| Compound | Case | Method | Remark | Gibbs free energy of the reactant complex relative to the separated reactants at 25 °C [kJ mol⁻¹] | Free energy of the Si–F bond-forming transition state TS1 relative to the isolated reactants at 25 °C [kJ mol⁻¹] | Gibbs free energy of the intermediate (adduct) relative to the separated reactants at 25 °C [kJ mol⁻¹] | Free energy of the second transition state (Si–O bond breaking) relative to the isolated reactants at 25 °C [kJ mol⁻¹] | G_rel of the product complex (25 °C, reference: infinitely separated reactants) [kJ mol⁻¹] |
|---|---|---|---|---|---|---|---|---|
| aqueous cleavage of the Si-O bond of SiF-O at a bridgehead of the cage Si(OSiH2O)3SiH (a cluster model of SiO2) by F⁻ | with 3 extra explicit water molecules and 1 M etchant, via an associative route | r²SCAN-D4/SMD//B3LYP-D4 | this method missed its lab check | 37.1 | 38.8 | 6.4 | 45.2 | -11.0 |